Computed values

According to ωB97M-V//PBE0-D3(BJ), the gas-phase reaction GaMe2(NHEt) → GaMe2(NH2) + C2H4 (remark: not checked against measurements; a lower saddle may have been missed) has an enthalpy of activation at 298 K (one step) of 288.3 kJ mol⁻¹, a Gibbs free energy of activation at 298 K and 1 bar (one step) of 287 kJ mol⁻¹, a Gibbs free energy of activation at 500 K and 1 bar (one step) of 286 kJ mol⁻¹ and a Gibbs free energy of activation at 700 K and 1 bar (one step) of 286 kJ mol⁻¹.
At the CCSD(T)//PBE0-D3(BJ) level, the gas-phase reaction Ba(OEt)2 → Ba(OH)(OEt) + C2H4 (remark: not checked against measurements) shows an enthalpy of activation at 298 K (one step) of 249.0 kJ mol⁻¹.
At the ωB97M-V//ωB97X-D3(BJ) level, the gas-phase reaction MoH2Cp2 + cyclo[OSiH2OSiH2] → MoH(OSiH2OSiH3)Cp2 (second reactant: a molecular model of a siloxane ring of two Si; surface modeled: silica) (remark: not checked against measurements) shows an activation enthalpy ΔH‡ at 298 K for the singlet pathway from isolated reactants of 149.1 kJ mol⁻¹.
According to PBE0-D3(BJ), the gas-phase reaction Y(NiPr2)3 → YH(NiPr2)2 + iPrN=CMe2 (remark: not checked against measurements; the saddle lies below the separated products) has an enthalpy of activation at 298 K (one step) of 96.5 kJ mol⁻¹ and a single-step entropy of activation, ΔS‡, at 298 K and 1 bar of -10 J/(mol K).
According to ωB97M-V//PBE0-D3(BJ), the gas-phase reaction Al(NEtMe)3 → AlH(NEtMe)2 + MeN=CHMe (remark: not checked against measurements) has an enthalpy of activation at 298 K (one step) of 153.5 kJ mol⁻¹, a Gibbs free energy of activation at 298 K and 1 bar (one step) of 156 kJ mol⁻¹, a Gibbs free energy of activation at 500 K and 1 bar (one step) of 158 kJ mol⁻¹ and a Gibbs free energy of activation at 700 K and 1 bar (one step) of 159 kJ mol⁻¹.
At the rev-vdW-DF2//PBE0-D3(BJ) level, the gas-phase reaction (CH3)2NNH2 → CH3NCH2 + NH3 (remark: the same calculation in ωB97M-V missed its lab check on main-group barriers) shows an activation enthalpy at 298 K (one step) of 267.3 kJ mol⁻¹.
According to r2SCAN-D4//ωB97X-D3(BJ), the gas-phase ligand-exchange reaction TaCl5 + Si2H6 → TaHCl4 + SiH3SiH2Cl (remark: not checked against measurements) has an activation enthalpy ΔH‡ at 298 K for the singlet pathway from isolated reactants of 76.5 kJ mol⁻¹.
According to r2SCAN-D4//PBE0-D3(BJ), the gas-phase reaction MoCl5 + HF → MoFCl4 + HCl (remark: not checked against measurements; the barrier from the reactants' complex may be much higher) has a Δ‡H (one step, 298 K, from separated reactants) of 5.4 kJ mol⁻¹.
According to ωB97M-V//ωB97X-D3(BJ), the gas-phase reaction Ru(C2H5)Cp(CO) + Si(OOH)(OSiH3)3 → RuH(OOSi(OSiH3)3)(C2H5)Cp(CO) (second reactant: a molecular model of a hydroperoxide; surface modeled: silica) (remark: not checked against measurements) has an activation enthalpy ΔH‡ at 298 K for the singlet pathway from isolated reactants of 54.4 kJ mol⁻¹.
At the r2SCAN-D4//PBE0-D3(BJ) level, the gas-phase reaction Al(C2H5)3 → AlH(C2H5)2 + C2H4 (remark: the same calculation in ωB97M-V missed its lab check on main-group barriers; the saddle lies below the separated products) shows an activation enthalpy at 298 K (one step) of 105.7 kJ mol⁻¹.
According to CCSD(T)//ωB97X-D3(BJ), the gas-phase ligand exchange Si(CH3)4 + AlH3 → SiH(CH3)3 + AlH2(CH3) (remark: not checked against measurements) has an activation enthalpy ΔH‡ at 298 K for the singlet pathway from isolated reactants of 93.4 kJ mol⁻¹.
According to r2SCAN-D4//PBE0-D3(BJ), the gas-phase reaction cyclo[C(CH3)(SiH3)CHCHCHCH] → cyclo[C(CH2)CHCHCHCH] + SiH4 (remark: the same calculation in ωB97M-V missed its lab check on main-group barriers) has an activation enthalpy at 298 K (one step) of 275.9 kJ mol⁻¹.